DFT results

Task: estimate the transition-state theory on r²SCAN+rVV10 (no better than guessing on published processes) result for the initial uptake of WF6 with no inhibitor on clean (0001) surface of ruthenium in comparison with amorphous SiO2 bearing 4.1 OH per square nanometer (partial pressure of the precursor: 10 Pa) (remark: this method missed its lab check on sticking probabilities; first steps on ideal surfaces, not a film's selectivity; one patch of a glass that a learned potential made; the limits are for a further step that takes 1 s or no time; the slab has a lower form; this approach missed its lab check on selectivity; uptake on Ru(0001) may be too high).
Answer: lower bound on log10(r_uptake on Ru(0001) / r_uptake on SiO2) at 250 °C 3.2, lower bound on log10(r_uptake on Ru(0001) / r_uptake on SiO2) at 400 °C 0.0, lower bound on log10(r_uptake on Ru(0001) / r_uptake on SiO2) at 550 °C -2.1, upper bound for the uptake rate on Ru(0001) relative to that on SiO2, as log10, at 250 °C 4.8, upper bound for the uptake rate on Ru(0001) relative to that on SiO2, as log10, at 400 °C 4.9 and upper bound for the uptake rate on Ru(0001) relative to that on SiO2, as log10, at 550 °C 4.8